DFT results

Q: What does PBE give for Mg2N4SiSn (No. 82) (-1.6% uniaxial deformation along [001])?
A: The hole effective mass mh* harmonically averaged over directions is 1.050 m₀, the strain-induced change in total energy is 0.842 meV/atom and the stress along the uniaxial loading direction (positive for tension) is -1.311 GPa.

Task: estimate the rev-vdW-DF2 result for GeO2Zn (No. 99) (remark: doubtful).
Answer: hole effective mass mh* harmonically averaged over directions 0.893 m₀

Q: What does LDA give for AsGa3Sb2 (No. 119) (same cell size and shape as In3AsSb2)?
A: The mean NN distance is 2.720 Å and the average of the 4 shortest interatomic distances from the Ga site is 2.738 Å.

Task: estimate the r²SCAN result for BiCr2O6Y (No. 146) (same cell size and shape as BiSbCr2O6).
Answer: net magnetization 0.60 μ_B/atom